At the r2SCAN+D3(BJ) level, Zn<sub>3</sub>InAlS<sub>6</sub> (zinc indium aluminum sulfide) (R3m) (remark: doubtful: the gap is so narrow that the bands may be inverted) shows a hole eff. mass (directional harmonic avg.) of 0.342 m0.

At the SOGGA11 level, Cd<sub>2</sub>SrS<sub>3</sub> (cadmium strontium sulfide) (Immm) shows a hole eff. mass (directional harmonic avg.) of 0.489 m0, a G<sub>VRH</sub> of 29.44 GPa, a Hill Young's modulus E<sub>H</sub> of 76.03 GPa, a Poisson's ratio (Voigt–Reuss–Hill average) of 0.291 and a speed of sound (longitudinal, polycrystalline) of 4.493 km s⁻¹.

At the LMBJ level, In<sub>6</sub>AsP<sub>3</sub>Sb<sub>2</sub> (P1) shows a hole eff. mass (directional harmonic avg.) of 0.135 m0.

At the PBEsol level, Na<sub>2</sub>RbRhCl<sub>6</sub> (sodium rubidium rhodium chloride) (R3) (remark: doubtful) shows a hole eff. mass (directional harmonic avg.) of 4.132 m0.